The etch step (*Si)(*SiH)2SiH + H2O(g) + H2O(g) → (*Si)(*SiH)SiH(OH) + *SiH2 + H2O(g) (H2O breaking the Si-Si chain bond, with a second H2O as the proton's relay) on Si(110), with one H on each top Si atom (1.25 nm² cell) was studied in HSE06-D3(BJ)//r2SCAN+rVV10 with a CCSD(T) cluster correction (remark: not checked against measurements), where its co-adsorption energy of the two reactant molecules (negative if bound) equals -0.45 eV, its energy of reaction for infinitely separated reactants and products equals 0.25 eV, its reaction energy before product desorption (relative to isolated reactants) equals -0.05 eV and its desorption energy of the gas-phase product equals 0.30 eV.
Within r2SCAN+rVV10, the etch step (*O)TiF3 + HF(g) + H2O(g) → *OH + H2O(g) + TiF4(g) (HF breaking the last Ti-O back bond, with H2O as the proton's relay; once the site has reacted with 2 HF; Ti in place of the reacting Si atom; the site also has a dative bond to *OH) on single-silanol-terminated (101) surface of α-cristobalite SiO2 with a hydroxyl density of 4.9 nm⁻² (1.63 nm² cell) (remark: not checked against measurements) is found to have a co-adsorption energy of the two reactant molecules (negative if bound) of -1.26 eV, an energy of reaction for infinitely separated reactants and products of 0.36 eV, a net energy change from separated reactants to separated products at the best site located of 0.28 eV, a reaction energy before product desorption (relative to isolated reactants) of -1.51 eV and a total desorption energy of the two gaseous products of 1.87 eV.
Within RPBE//r2SCAN+rVV10, the reaction N-Hf(NEtMe)3* + NH3 + NH3 → N-Hf(NH2)(NEtMe)2* + HNEtMe + NH3 (co-reactant's ligand exchange; following N-H* + Hf(NEtMe)4 → N-Hf(NEtMe)3* + HNEtMe; the grafted Hf is bonded to one NH and one NH2 of the surface) on β-phase Si3N4(0001) with surface group densities of 6.0 nm⁻² (NH2) and 6.0 nm⁻² (NH) (1.50 nm² cell) (remark: not checked against measurements) is found to have a co-adsorption energy of both molecules before reaction, negative if bound of -0.33 eV, an E_rxn (separated products vs. separated reactants) of -0.71 eV, a reaction energy for the lowest-energy site found, between separated reactants and separated products of -0.57 eV, an energy of the adsorbed products relative to the separated reactants, before desorption of 0.11 eV and a total desorption energy of the two gaseous products of -0.82 eV.